substrate-free Hf<sub>0.5</sub>Zr<sub>0.5</sub>O<sub>2</sub> film 5 cation layers thick, cut parallel to the (111) plane of the monoclinic P21/c crystal, alternately stacked Hf and Zr planes, 1 × (3 O removed, 2 N put in their place) per side per 49 Å² cell by r2SCAN+rVV10 (remark: not checked against measurements) -> (d_1,2 − d<sub>bulk</sub>)/d<sub>bulk</sub> for cation planes numbered from the face with higher E<sub>vac</sub> -0.8 %, (d_2,3 − d<sub>bulk</sub>)/d<sub>bulk</sub> for cation planes numbered from the face with higher E<sub>vac</sub> 0.1 %, (d_3,4 − d<sub>bulk</sub>)/d<sub>bulk</sub> for cation planes numbered from the face with higher E<sub>vac</sub> 0.1 %, (d_4,5 − d<sub>bulk</sub>)/d<sub>bulk</sub> for cation planes numbered from the face with higher E<sub>vac</sub> -0.9 %
(0001) surface of β-Si<sub>3</sub>N<sub>4</sub> covered with NH<sub>2</sub> (6.0 nm⁻²) and NH (6.0 nm⁻²), reaction N-SiH(NMe2)2* + N → N-SiH(NMe2)(NMeCH2)* + NH (hydrogen abstraction by a radical; following N-H* + SiH(NMe2)3 → N-SiH(NMe2)2* + HNMe2; the grafted Si is bonded to one NH of the surface), cell area 1.50 nm² by transition-state theory on rev-vdW-DF2//r2SCAN+rVV10 (remark: not checked against measurements; the products lie above the transition state) -> base-10 logarithm of the forward reaction rate (s⁻¹ per vacant site) for the gaseous reactant at 1 Torr and 100 °C 4.5, base-10 logarithm of the forward reaction rate (s⁻¹ per vacant site) for the gaseous reactant at 1 Torr and 200 °C 4.6, base-10 logarithm of the forward reaction rate (s⁻¹ per vacant site) for the gaseous reactant at 1 Torr and 300 °C 4.6, base-10 logarithm of the forward reaction rate (s⁻¹ per vacant site) for the gaseous reactant at 1 Torr and 400 °C 4.7, common logarithm of the rate coefficient in s⁻¹ for reaction from the adsorbed state at T = 100 °C 9.5, common logarithm of the rate coefficient in s⁻¹ for reaction from the adsorbed state at T = 200 °C 10.3
AlN(0001) with 75% F coverage relative to the top-layer Al sites, surface F atom (bonded to Al, and to Mo of the adsorbate; 0.1 Å below the adsorbate-free surface's top heavy atom) beside intact adsorbed MoO2Cl2, adsorbate coverage of 1.00 per nm² by r2SCAN on r2SCAN+rVV10 geometries (remark: the slab has an unscreened polarization field; a bond of the surface opens) -> Bader effective charge of fluorine in the ground state -0.83 e, q<sub>Bader</sub>(F) with the core hole (hole charge included) -0.05 e
amorphous SiO<sub>2</sub> bearing 4.1 OH groups per square nanometer, C atom (in C2H8NSi; bonded to 3 H and N; one of 2 alike) of the adsorbed product of the step O-SiH(NMe2)2* → O-SiH2(NMe2)* + MeN=CH2 (earlier: SiH(NMe2)3 binds at O-H and loses NMe2 as HNMe2), adsorbate coverage of 0.69 per nm² by r2SCAN ΔSCF on r2SCAN+rVV10 geometries (remark: not checked against measurements; one small patch, and a learned potential made the glass; the surface is metastable, as it has a lower form; the product may have lower forms) -> E<sub>B</sub>(C 1s) − E<sub>B</sub>(C 1s, C bonded to 3 H and N in gas-phase SiH(NMe2)3) 0.27 eV
wurtzite gallium(III) nitride [P6<sub>3</sub>mc, #186], Mn–F defect pair (Mn<sub>Ga</sub>–F<sub>N</sub>), charge +2, spin 2, about Cs symmetry, nucleus: Ga with 4 N at 1.93 to 1.95 Å, 3.25 Å from the atom with the most spin, mean of 2 alike by DD-PBE0 on HSE06 geometries -> C<sub>Q</sub>(⁶⁹Ga) -6.86 MHz, net unpaired spin inside the atomic Voronoi polyhedron 0.013 electrons
amorphous indium gallium oxide with an atomic In:Ga ratio of 2:1, O atom (bonded to 3 In and 1 Ga; 2.81 Å from the defect) at interstitial H (charge -1; as a hydroxyl; nearest metals Ga at 2.4 Å, In at 2.7 Å, In at 2.8 Å, Ga at 2.8 Å and In at 3.0 Å) by HSE06 on r2SCAN geometries (remark: such values missed their lab check; a learned potential made the glass; it may ionize in a larger cell; metals trap two of the electrons, and in HSE06 such forms are almost never as stable as charge +1) -> C_Q(¹⁷O) 2.29 MHz
gas-phase abstraction SiH(N(CH3)2)3 + Br → SiH(N(CH2)(CH3))(N(CH3)2)2 + HBr by collision-limit rate theory on ωB97M-V//ωB97X-D3(BJ) (remark: no saddle was found, and the real rate may be far lower) -> log10 of an upper limit on the reaction probability per collision at 100 °C in the high-pressure limit -1.0, log10 of an upper limit on the reaction probability per collision at 200 °C in the high-pressure limit -0.5, log10 of an upper limit on the reaction probability per collision at 300 °C in the high-pressure limit -0.2, log10 of an upper limit on the reaction probability per collision at 400 °C in the high-pressure limit -0.1
the reactant complex of the gas-phase protolysis Ti(CH3O)3Cl + CH3OH → Ti(CH3O)4 + HCl, singlet by ωB97X-D3(BJ) -> r(Ti–Cl) of the scissile bond 2.31 angstrom, Mayer bond order of the reaction's scissile Ti–Cl bond 0.86, r(H–O) of the scissile bond 0.97 angstrom, Mayer bond order of the reaction's scissile H–O bond 0.94, Ti–O distance (bond formed in the reaction) 2.23 angstrom, Mayer bond order of the Ti–O bond formed in the reaction 0.33
hydrogen-covered InN(0001), reaction Al(CH3)3(g) + H* → Al(CH3)2* + CH4(g) (exchange with a surface group; the molecule's C atom bonds to the surface group's H atom, and the rest of the molecule stays on the surface) at a surface In atom, 0.75 ML H coverage, 1.30 nm² surface cell by HSE06-D3(BJ)//r2SCAN+rVV10 (remark: not checked against measurements; a carrier lies partly on the slab's underside) -> E<sub>ads</sub> of the unreacted molecule (negative = bound) -1.33 eV
reaction NiCp(NO)* → Ni(NO)* + (Cp)* on Ni-terminated δ-Ni2Si(100) (axes b < a < c) precovered with 5.7 CH3 per nm², supercell area of 1.05 nm² by RPBE//rev-vdW-DF2 (remark: the layer rearranges into a higher form than its reference, and a lower one may exist; the clean surface was searched harder than the layer; it binds differently on the clean surface) -> difference in gas-referenced transition-state energy between the covered and clean surfaces (covered − clean) 2.27 eV
amorphous In-Ga oxide (In:Ga = 1:2), In atom (bonded to 5 O; 3.66 Å from the defect) at an O vacancy holding one H (charge -1; as H on metal; the missing O was bonded to 2 Ga; nearest metals Ga at 1.4 Å, Ga at 1.7 Å, Ga at 2.6 Å, In at 2.9 Å and In at 3.5 Å) by LAK on r2SCAN geometries (remark: such values missed their lab check, which had only other elements; a learned potential made the glass; metals trap two of the electrons, and in HSE06 such forms are almost never as stable as charge +1) -> ¹¹⁵In nuclear quadrupole coupling constant (C_Q) -195 MHz
zirconium trialuminide (Al<sub>3</sub>Zr) [Pm-3m, #221], vacancy–N defect pair (V<sub>Al</sub>–N<sub>i</sub>) by LAK + defect scattering theory (remark: not checked against measurements) -> residual resistivity increase per at.% of defects, dilute limit 12.3 μΩ cm per at.%